At the r2SCAN + spin-orbit coupling level, holes in Lu<sub>2</sub>Ge<sub>2</sub>O<sub>7</sub> (C2/m) (remark: The holes are so heavy that they may hop rather than move in bands, which the calculation assumes) shows a Seebeck coefficient at 900 K (doping 1e+18 per cm³) of 857 μV/K, a Seebeck coefficient at 900 K (doping 1e+19 per cm³) of 658 μV/K, a Seebeck coefficient at 900 K (doping 1e+20 per cm³) of 460 μV/K and a Seebeck coefficient at 900 K (doping 1e+21 per cm³) of 263 μV/K.
At the HSE06 + spin-orbit coupling level, holes in Ti<sub>2</sub>GeO<sub>6</sub> (Ibam) (remark: The holes are so heavy that they may hop rather than move in bands, which the calculation assumes) shows a Seebeck coefficient at 600 K (doping 1e+18 per cm³) of 809 μV/K, a Seebeck coefficient at 600 K (doping 1e+19 per cm³) of 610 μV/K, a Seebeck coefficient at 600 K (doping 1e+20 per cm³) of 412 μV/K and a Seebeck coefficient at 600 K (doping 1e+21 per cm³) of 217 μV/K.
At the DFT (r2SCAN) level, wurtzite LiCl shows a rms displacement at 298 K (Li, c) of 0.177 Å, a rms displacement at 298 K (Li, perpendicular to c) of 0.168 Å, a rms displacement at 298 K (Cl, c) of 0.157 Å and a rms displacement at 298 K (Cl, perpendicular to c) of 0.153 Å.
At the DFT (r2SCAN) level, CrSi2-type NbGe<sub>2</sub> (evaluated at temperature T = 300 K) shows a frequency below which heat is carried (50%) of 85 cm-1 and a frequency below which heat is carried (90%) of 180 cm-1.
At the DFT (r2SCAN) level, CdAg<sub>4</sub>Ge<sub>2</sub>S<sub>7</sub> (Cc) shows a mean longitudinal polar phonon of 26 meV.
According to DFT (r2SCAN), β-Nb<sub>2</sub>C (evaluated at temperature T = 300 K) has a median free path (heat carriers) of 98 nm, a median speed (heat carriers) of 2.4 km/s and a median lifetime (heat carriers) of 50 ps.
At the r2SCAN+U level, Co<sub>3</sub>O<sub>4</sub> (Fd-3m) (evaluated at temperature T = 300 K) shows a cubic forces at classical thermal displacements percent of harmonic of 14, a four phonon percent of heat carrying phonons scattering of 3 and a tunnelling percent of conductivity of 1.
At the DFT (r2SCAN) level, Sc<sub>5</sub>CuSe<sub>8</sub> (F-43m) (evaluated at temperature T = 600 K) shows a frequency below which heat is carried in 100 nm grains (50%) of 42 cm-1 and a frequency below which heat is carried in 100 nm grains (90%) of 110 cm-1.